DFT results

Within ωB97M-V/SMD//B3LYP-D4, the aqueous WO₂(OH)-OWO₂OH + H₂O₂ reaction (W–O cleaved, etchant O–O bond preserved, WO₃ cluster model) (3 additional explicit water molecules, 1 M etchant, pathway in which the metal first binds the incoming group) (remark: this method missed its lab check; includes the metal's uptake of water; the metal may hold too few waters; forms with a further bridge, which can be much lower, were left out) is found to have a Gibbs free energy of the third intermediate (bond intact, new non-water ligand on the metal) relative to the separated reactants at 25 °C of -54.4 kJ mol⁻¹, a ΔG(TS4) vs. separated reactants (H transfer, 25 °C) of 4.0 kJ mol⁻¹, a ΔG(I4) relative to reactants at infinite separation, bond intact, new group other than water on the metal, 25 °C of -34.9 kJ mol⁻¹, a ΔG(TS5, W-O breaking) at 25 °C relative to separated reactants of -12.0 kJ mol⁻¹ and a Gibbs free energy of the product complex relative to the separated reactants at 25 °C of -22.0 kJ mol⁻¹.